AmClO(100) surface (space group P4/nmm, tetragonal), 3.9 Å film | HSE06 | magnetization M: 2.00 μB/atom
W2MoSe2Te4 (space group P-6m2), neutral W-on-Te antisite (site 2 of 2), 36-atom cell | r2SCAN+rVV10 (remark: doubtful: the moment doesn't fit the electron count, so bands are partly filled on this k-mesh) | net μ_spin per cell: 0.594 Bohr magnetons | maximum local spin moment: 0.146 Bohr magnetons
CoNi6Pt (space group P-6m2, hexagonal), H(i)⁰, 24-atom cell | r2SCAN | density of states within about 0.4 eV of the Fermi energy: 1.202 states/eV per atom | spin polarization near E_F: -74.36 % | net μ_spin per cell: 19.67 Bohr magnetons | maximum local spin moment: 2.107 Bohr magnetons
Al6As3PSb2 (space group Pm, monoclinic), V(Sb)⁰ (site 1 of 2), 24-atom cell, from the pure elements | HSE06 (remark: doubtful: it includes the strain energy of another functional's geometry) | E_f: 3.72 eV
MoSTe (space group Pmmn, orthorhombic), 2D sheet, 1 layer | MS-PBEl | ionization energy: 5.12 eV
Ti3Sn (space group Pm-3m), Lu substituting for Sn, 1 in 8 | PBEsol | density of states within about 0.4 eV of the Fermi energy: 1.402 states/eV per atom
C2N3Nb2Ta3 (space group P3m1, trigonal), V(N)⁰ (next to 6 Ta), 40-atom cell | r2SCAN+SOC | density of states within about 0.4 eV of the Fermi energy: 0.421 states/eV per atom
YNbN2 (space group Pnma), (010) surface, 6.5 Å film | vdW-DF3-opt1 (remark: doubtful: it includes the strain energy of another functional's geometry) | specific surface energy: 2.29 J/m²
scheelite-type LuO4V(101) surface, 4.5 Å film | HISS (remark: doubtful: it includes the strain energy of another functional's geometry) | specific surface energy: 0.69 J/m²
Ni3Rh3Zr2 (space group Pmmm, orthorhombic) | PBEsol | lattice parameter a: 3.833 angstrom | cell length b: 3.841 angstrom | c: 7.516 angstrom | mass density: 10.01 g/cm^3 | average nearest-neighbour interatomic distance: 2.674 angstrom | Rh–neighbour distance averaged over the 12 closest atoms: 2.699 angstrom
ordered CsZn0.75Cd0.25As (space group I-42m, tetragonal) | HSE06 | E_f: -0.48 eV/atom
PdTa (space group P4/nmm, tetragonal), Lu(Pd), 1 in 16 | HSE03 | density of states within about 0.4 eV of the Fermi energy: 0.562 states/eV per atom
AuInLa (space group Pnma, orthorhombic) | PBEsol | min. optical phonon freq. at Γ (imag. as negative): 44.77 cm-1
Ti2TaNbC4 (space group P4mm), (110) surface, 11.0 Å film | GAM (remark: doubtful: it includes the strain energy of another functional's geometry) | specific surface energy: 1.20 J/m²
ordered Ge1.5Si1.5N4 (space group Cc, monoclinic) | GW (G₀W₀@r2SCAN) | theoretical widest DOS gap near the Fermi level E_F: 5.262 eV | theoretical HOMO-LUMO energy gap ΔE_HL: 5.262 eV
SrCu12 (space group C2/m), neutral Cu vacancy (14-fold site), 26-atom cell, Cu-rich | r2SCAN | E_f: 0.82 eV
Al2NiTa (space group P4/mmm, tetragonal) | SevenNet-l3i5 (machine-learned potential) | c44: 53.56 GPa | ν_VRH: 0.383 | longitudinal acoustic velocity (polycrystalline average): 4.733 km s⁻¹ | v_t (polycrystal): 2.061 km s⁻¹ | θ_D from elastic constants: 282.7 K
Cu2SiTe4 (space group P-42m, tetragonal) | HSE06 | density of states within about 0.4 eV of the Fermi energy: 0.559 states/eV per atom
Ag3AuSe2 (space group R32, rhombohedral), Zn(Au), 1 in 4 | HSE06 | ΔE_sub: 0.43 eV
Ga2AlN3 (space group P31m), Sn substituting for Ga (site 1 of 2), 1 in 12 | PBEsol | ΔE_sub: 3.23 eV
I3Tl(001) surface (space group Pnma, orthorhombic), 14.4 Å film | r2SCAN | ionization energy: 6.44 eV
Bi2CaIn3(100) surface (space group C2/c, monoclinic), 10.6 Å film | HSE06 | theoretical E_gap: 0.00 eV
VNi2Ga (space group Fm-3m), (110) surface, 8.1 Å film | r2SCAN | work function Φ: 4.66 eV
As2BaO8Ti (space group C2/m, monoclinic), Si(As), 1 in 8 | HSE06 | lattice parameter a: 8.527 angstrom | cell length b: 5.430 angstrom | c: 7.792 angstrom | average distance from the dopant site to its 4 nearest neighbors: 1.628 angstrom | per-atom volume change ΔV/V_0: -0.014 %